formula & system & theory & remark & result \\
\hline
gaseous GaMe(iPr) & name: isopropyl(methyl)gallium & ωB97X-D3(BJ) & - & min. Ga-C distance (centre to ligand) 1.996 Å; center-to-ligand d$_{max}$(Ga–C) 2.015 Å; angle between two Ga–C bonds 116 ° \\
gaseous GaMe2(OAc)⁺ & doublet, cation of: (acetato)dimethylgallium & ωB97X-D3(BJ) & - & min. Ga-C distance (centre to ligand) 1.933 Å; center-to-ligand d$_{max}$(Ga–C) 2.269 Å; central atom–ligand distance d(Ga–O) 1.937 Å; angle between two Ga–C bonds 104 °; smallest ∠(C–Ga–O) 101 °; widest C–Ga–O angle 137 ° \\
gaseous GaMe(tBu) & name: (tert-butyl)(methyl)gallium & ωB97X-D3(BJ) & - & min. Ga-C distance (centre to ligand) 1.998 Å; center-to-ligand d$_{max}$(Ga–C) 2.031 Å; angle between two Ga–C bonds 116 ° \\
gaseous GaMe2(vinyl) & - & PBE0-D3(BJ) & - & shortest Ga-C distance, centre to ligand 1.950 Å; largest Ga-C separation between central Ga and a ligand C 1.961 Å; IAO partial charge of the central Ga atom 0.91 e; atoms-in-molecules (AIM) charge of the central Ga atom 1.33 e \\
gaseous GaMe2(iPr) & - & PBE0-D3(BJ) & - & shortest Ga-C distance, centre to ligand 1.965 Å; largest Ga-C separation between central Ga and a ligand C 1.983 Å; IAO partial charge of the central Ga atom 0.91 e; atoms-in-molecules (AIM) charge of the central Ga atom 1.30 e \\
gaseous GaMe2(tBu)⁺ & doublet, cation of: (tert-butyl)dimethylgallium & ωB97X-D3(BJ) & - & min. Ga-C distance (centre to ligand) 1.929 Å; center-to-ligand d$_{max}$(Ga–C) 2.306 Å; min ∠C-Ga-C 106 °; maximum C–Ga–C valence angle 148 ° \\
gaseous Ga(EtCp)3 & - & PBE0-D3(BJ) & - & shortest Ga-C distance, centre to ligand 2.017 Å; largest Ga-C separation between central Ga and a ligand C 3.349 Å; IAO partial charge of the central Ga atom 0.88 e; atoms-in-molecules (AIM) charge of the central Ga atom 1.30 e \\
gaseous Ga(EtCp)Me⁺ & singlet, cation of: (ethylcyclopentadienyl)(methyl)gallium & ωB97X-D3(BJ) & - & min. Ga-C distance (centre to ligand) 1.923 Å; center-to-ligand d$_{max}$(Ga–C) 2.172 Å; C-Ga-EtCp angle 179 degrees \\
gaseous Ga(EtCp)Me2 & name: (ethylcyclopentadienyl)dimethylgallium & ωB97X-D3(BJ) & - & min. Ga-C distance (centre to ligand) 1.957 Å; center-to-ligand d$_{max}$(Ga–C) 3.140 Å; angle between two Ga–C bonds 125 °; smallest C-Ga-EtCp angle 98 degrees; largest C-Ga-EtCp angle 137 degrees \\
gaseous GaCpCl2⁻ & doublet, rearranged, anion of: dichloro(cyclopentadienyl)gallium & ωB97X-D3(BJ) & - & d$_{min}$(Ga–C) 2.109 Å; d$_{min}$(Ga–Cl) 2.275 Å \\
gaseous Ga(MeCp)Me2 & name: dimethyl(methylcyclopentadienyl)gallium & ωB97X-D3(BJ) & - & min. Ga-C distance (centre to ligand) 1.956 Å; center-to-ligand d$_{max}$(Ga–C) 3.140 Å; angle between two Ga–C bonds 125 °; smallest C-Ga-MeCp angle 97 degrees; largest C-Ga-MeCp angle 138 degrees \\
gaseous GaMe2(O2CH)⁻ & doublet, rearranged, anion of: (formato)dimethylgallium & ωB97X-D3(BJ) & - & d$_{min}$(Ga–C) 2.014 Å; d$_{min}$(Ga–O) 1.973 Å \\
gaseous GaMe2(OH2)⁻ & singlet, in loosely held pieces, anion of: aquadimethylgallium & ωB97X-D3(BJ) & - & d$_{min}$(Ga–C) 2.079 Å; gallium–oxygen distance 3.576 Å \\
gaseous GaMe2(nPr)⁻ & doublet, anion of: dimethyl(propyl)gallium & ωB97X-D3(BJ) & the ion is at best metastable & min. Ga-C distance (centre to ligand) 2.036 Å; center-to-ligand d$_{max}$(Ga–C) 2.041 Å; min ∠C-Ga-C 109 °; maximum C–Ga–C valence angle 110 ° \\
gaseous Ga(allyl)Me⁺ & singlet, cation of: (allyl)(methyl)gallium & ωB97X-D3(BJ) & - & min. Ga-C distance (centre to ligand) 1.910 Å; center-to-ligand d$_{max}$(Ga–C) 2.907 Å; C-Ga-allyl angle 137 degrees \\
gaseous GaMe2(OSiMe3)⁻ & doublet, anion of: dimethyl(trimethylsiloxo)gallium & ωB97X-D3(BJ) & - & min. Ga-C distance (centre to ligand) 2.023 Å; center-to-ligand d$_{max}$(Ga–C) 2.035 Å; gallium–oxygen distance 1.907 Å; angle between two Ga–C bonds 113 °; smallest ∠(C–Ga–O) 104 °; widest C–Ga–O angle 107 ° \\